DFT results

Within PBEsol on HSE06 geometries, the (H$_\text{i}$ + F$_\text{O}$) complex in alpha-quartz GeO$_2$ (charge +1, spin 1/2, about C1 symmetry, nucleus: F with 1 Ge at 1.72 Å, part of the defect, 3.08 Å from the atom with the most spin) (remark: this charge is never the stable one) is found to have a net spin on the atom (in its Voronoi cell) of 0.001 electrons.